First-principles data

* fcc nickel: PBEsol N(EF) 1.728 states/eV per atom, average Fermi velocity 2.885 10⁵ m/s, electron spin polarization in an energy window around EF -79.76 %, largest atomic spin magnetic moment 0.693 μ_B; vs observed: ordered moment = 0.6 μB (fcc, for Ni, 0 K, neutron diffraction)
* Pd4Sn2Si3 (Amm2, no. 38): r²SCAN calculated band-gap energy 0.00 eV
* HfZrGeSiO8 (I-4, no. 82), -0.8% biaxial strain parallel to (001): PBE unit-cell parameter a 4.798 Å, unit-cell edge length c 10.71 Å, calculated density 6.712 g cm⁻³, mean nearest-neighbour distance 1.792 Å, shortest O nearest-neighbour distance 1.668 Å, longest O–X distance (X = first-shell neighbor) 1.780 Å
* ZrSi2O6 (C222, no. 21): PBE electron effective mass m* 0.64 m_0
* Na2MnVF7 (Imma, no. 74): r²SCAN largest atomic spin magnetic moment 4.590 μ_B
* ordered GdGe0.5Si0.5 (Amm2, no. 38), -0.8% biaxial strain parallel to (001): PBEsol longest Si–X distance (X = first-shell neighbor) 2.539 Å, strain perpendicular to the (001) plane 0.355 %
* ordered Ge0.5Si0.5O2 (Cmmm, no. 65), under uniaxial strain of +2% in the [010] direction: optB88-vdW (remark: without LO-TO splitting) highest optical phonon frequency at Γ 831 1/cm
* Cr3Si-type Mo3Pt, -1% biaxial strain parallel to (111): PET-MAD-S 1.6 (machine-learned potential) E_strain 2.591 meV atom⁻¹, average of the two in-plane principal stresses (tension taken as positive) -2.610 GPa